First-principles data

crystalline MoPt on amorphous ZrO2 with 2 O/nm² between them
functional: r2SCAN
remark: a learned potential made the glass; this method failed its lab check
effective work function: 4.628 eV

film of C-type Pr2O3(110) on cubic SiC2N4(110)
functional: r2SCAN+rVV10
work of separation: 0.70 J/m²
shortest distance across: 1.58 Å
interface dipole: -0.69 eV

substitutional W on the Ti site at the C49-TiSi2(131)/Si(111) interface, at a coverage of 1.3 × 10¹⁴ atoms cm⁻²
functional: HSE06
remark: an idealized interface; the same calculation in r2SCAN failed its lab check
energy relative to the main interface site (in place of Ti, in the first atomic layer of C49-TiSi2): 0.00 eV
energy relative to the main interface site (in place of Ti, in the interior of C49-TiSi2): 1.26 eV

orthorhombic MgSiN2(010) grown on fluorite CaF2(110)
functional: r2SCAN+rVV10 with HSE06 band edges
valence offset (film less substrate): 4.21 eV
conduction offset (film less substrate): 0.31 eV